Calculated properties

Q: What does PBEsol give for TaPt [P4/mmm, no. 123]?
A: The square-wire resistivity ρ (w = 8 nm, T = 300 K) is 15.8 μΩ·cm.

Q: What does PBEsol give for Pd5InAs [P4/mmm, no. 123]?
A: The square-wire resistivity ρ (w = 8 nm, T = 300 K) is 37.3 μΩ·cm.

Q: What does PBEsol give for ThCoIn5 [P4/mmm, no. 123]?
A: The square-wire resistivity ρ (w = 8 nm, T = 300 K) is 25.5 μΩ·cm.

Task: estimate the PBEsol result for LiBaAuBiP [P4/nmm, no. 129].
Answer: square-wire resistivity ρ (w = 8 nm, T = 300 K) 47.7 μΩ·cm

Q: What does PBEsol give for Cs3Ga8Sn [I-4m2, no. 119]?
A: The square-wire resistivity ρ (w = 8 nm, T = 300 K) is 154.8 μΩ·cm.

Q: What does PBEsol give for Ti4AlC2P [P-6m2, no. 187]?
A: The square-wire resistivity ρ (w = 8 nm, T = 300 K) is 27.5 μΩ·cm.

Q: What does PBEsol give for MgTiB4 [P6/mmm, no. 191]?
A: The square-wire resistivity ρ (w = 8 nm, T = 300 K) is 19.2 μΩ·cm.

Task: estimate the PBEsol result for Zr2BTe [P63/mmc].
Answer: square-wire resistivity ρ (w = 8 nm, T = 300 K) 51.6 μΩ·cm